Simulation summary

Q: What does r2SCAN+SOC give for Hf_Ca in CuRh3Ca2Sb4 (C222, No. 21) (1/6 substitution)?
A: The DOS within ~0.4 eV of EF is 0.490 states/eV per atom.

Q: What does r2SCAN+D3(BJ)-ATM give for a sheet of GaBNP (C2/m, No. 12) (5-layer-thick film)?
A: The electron affinity is 3.96 eV.

Q: What does r2SCAN meta-GGA give for MoV2Nb8(110) (C2/m, No. 12) (8.7-Å-thick slab)?
A: The mean distance to the closest neighbouring atom is 2.641 Å, the vertical distance between the film's topmost and bottommost nuclei is 7.790 Å and the minimum atomic pair distance r_min is 2.540 Å.

Q: What does HSE06+D3(BJ) give for a sheet of VHf2S6 (R-3, No. 148) (2-layer-thick film) (remark: doubtful)?
A: The electron affinity is 5.98 eV.

Task: estimate the r2SCAN meta-GGA result for Nb_Mg in AlB2-type MgB2 (P6/mmm, No. 191) (x_Nb = 25%).
Answer: unit-cell parameter a 3.066 Å, unit-cell edge length c 3.460 Å, mean dopant-site bond length (CN = 12) 2.468 Å and relative change in volume per atom -1.633 %

Task: estimate the HSE06 hybrid DFT result for BiAu2Y2(100) (P4/mbm, No. 127) (7.9-Å-thick slab) (remark: doubtful: it includes the strain energy of another functional's geometry).
Answer: surface energy per unit area 1.05 J/m^2

Task: estimate the rVV10 result for In substituting for Mg (site 2 of 2) in Mg2ZnSn5O8 (Pmm2) (1 in 4).
Answer: energy of substitution 2.83 eV

Task: estimate the GGA-PBEsol result for ZnNi4Sc5 (P4/mmm, No. 123).
Answer: bulk modulus B0 110 GPa

Task: estimate the GGA-PBEsol result for V_Cd[0] (site 2 of 4) in ordered CdS0.75Te0.25 (Pm, No. 6) (32-site supercell, all Δμ = 0 relative to the elemental phases).
Answer: defect formation energy 3.40 eV

Task: estimate the DFT-LDA result for a sheet of CdI2-type SiS2 (P-3m1, No. 164) (3-layer-thick film).
Answer: cleavage energy Ecl 0.15 J/m^2

Task: estimate the HLE17 result for BeCs4P2(11-20) (R-3m, No. 166) (6.0-Å-thick slab).
Answer: electron affinity 1.18 eV

Q: What does r2SCAN+D4 give for HgBeS2(11-20) (R3m, No. 160) (9.3-Å-thick slab)?
A: The electron affinity is 4.13 eV.